Bi$_2$MgTiO$_6$ (bismuth magnesium titanate) (R3, no. 146) was studied in r2SCAN shifted to the HSE06 gap, where its refractive index in the long-wavelength limit equals 2.35, its optical dielectric constant equals 5.51, its n at 589 nm equals 2.44, its long-wavelength refractive-index anisotropy equals 0.088, its birefringence at 589 nm equals 0.109 and its Abbe number V$_d$ equals 20.
Within r2SCAN, Nb$_3$TiLaBa$_4$O$_{15}$ (P3m1, no. 156) is found to have a Ba 5p orbital occupancy per atom of 5.9, an occupied Ba 5p band centre relative to the VBM of -10.05 eV, a La 5d orbital occupancy per atom of 1.1, an occupied La 5d band centre relative to the VBM of -2.64 eV, a La 4f orbital occupancy per atom of 0.2 and an occupied La 4f band centre relative to the VBM of -1.74 eV.
Within r2SCAN, GaZn$_2$O$_2$N (Cmc2$_1$, no. 36) is found to have a linear pressure coefficient of E$_g$ of 19.3 meV/GPa, a theoretical slope of E$_g$ versus the natural logarithm of volume of -3.08 eV, a theoretical V(∂E$_g$^dir/∂V) of -3.08 eV and an inverse volume compressibility of 160 GPa.
Within r2SCAN+rVV10 shifted to the HSE06 gap, TlCuOsCl6 (C2) is found to have a refractive index in the long-wavelength limit of 2.77, an optical dielectric constant of 7.65, a n at 589 nm of 1.51, a long-wavelength refractive-index anisotropy of 1.017, a birefringence at 589 nm of 1.219 and a photon energy at which the direct absorption coefficient reaches 1 μm⁻¹ of 0.96 eV.
Within r2SCAN+U+rVV10, V$_2$TlCs$_3$Br$_9$ (C2/m, no. 12) is found to have a DOS effective mass m$_d$* of the conduction band of 10 m0, a N$_C$ (300 K) of 8.4e+20 cm^-3, an E(next same-spin CB) − E(lowest CB) of 1.74 eV, an effective mass of a hole (m*$_h$) of 26 m0, a m*$_{DOS}$,h of 8.8 m0 and an effective DOS N$_v$ (T = 300 K) of 6.6e+20 cm^-3.
Within r2SCAN, Ga$_2$CuHf$_6$ (P$\bar{6}$2m, no. 189) is found to have a bulk modulus of 128 GPa.
Within r2SCAN, Zn$_6$Ni$_5$Co (Cmmm, no. 65) is found to have a bare plasma frequency ω$_{pl}$ of 4.53 eV, a square root of the mean-square Fermi velocity of 5.58 ×10⁵ m/s, a product of resistivity and mean free path of 14.2 ×10⁻¹⁶ Ω m², a minimum plasma energy ħω_p of 3.64 eV, a ħω_p (max) of 5.38 eV and a resistivity scaling figure of merit ρλ for the best axis of 9.81 ×10⁻¹⁶ Ω m².
Within r2SCAN, Ga$_5$NiLa$_3$ (P$\bar{6}$2m, no. 189) is found to have a reflectivity (450 nm) of 57 %, a reflectivity (550 nm) of 58 %, a reflectivity (633 nm) of 59 % and a reflectivity (650 nm) of 59 %.